Computed values

TiTa4B10 (C2/m)
functional: DFT (r2SCAN)
mass density: 10.32 g/cm³
energy relative to competing phases: 22 meV/atom
energy of cohesion: 7.36 eV/atom
electronic density of states at the Fermi level N(EF): 0.19 per eV per atom

AgF4Na (I4/mcm), wavelength: 193
functional: HSE06 with independent particles, at long wavelengths
HSE06 independent-particle refractive index in the long-wavelength limit: 1.68
static birefringence Δn (HSE06, IPA): 0.153